Computed values

According to r2SCAN+rVV10, a surface Ag atom (bonded to 9 Ag, and to Cl and Mo of the adsorbate; level with the adsorbate-free surface's top heavy atom) beside the adsorbed product of the step MoCl5 → MoCl4* + Cl* on bare Ag(111) surface (0.87 nm⁻² coverage) (remark: may be in another magnetic state; the product may have lower forms) has a shortest Ag–Ag bond of 2.85 angstrom, a d_max(Ag–Ag) of 2.92 angstrom, a bond length between surface Ag and adsorbate Cl of 2.66 angstrom and a bond length between surface Ag and adsorbate Mo of 3.28 angstrom. At the r2SCAN+rVV10 on rescaled rev-vdW-DF2 geometries level, the Cu(100) slab with a single Co-for-Cu substitution at 3.6 Å depth (remark: the same calculation in rev-vdW-DF2 missed its lab check on pure metals; its moment differs between functionals, so its structure may too; a lower magnetic state may have been missed) shows a substitution energy relative to bulk Cu and ferromagnetic bulk Co of 0.54 eV. At the DFT-r2SCAN level, cleavage along a (111) plane decorated with H interstitials in iridium (#225) (1 H per 2 primitive in-plane unit cells (planar density 7.82 × 10¹⁴ cm⁻²), electrically neutral cell, fracture plane between layers initially 2.22 Å apart) shows a decohesion stress at 2.2 Å opening without atomic relaxation of 2.68 GPa. At the PBEsol on HSE06 geometries level, Nb on Zr's site next to interstitial F in monoclinic ZrO2 (P21/c) (charge -2, spin 1, about C1 symmetry, nucleus: O with 2 Zr at 2.01 to 2.03 Å and 1 Nb at 2.10 Å, 2.1 Å from the atom with the most spin) shows a ¹⁷O Fermi contact term of 3.52 MHz, a ¹⁷O anisotropic hfi parameter (A∥ − a)/2 of 1.13 MHz and a site spin magnetisation (Voronoi-cell integration) of 0.061 electrons.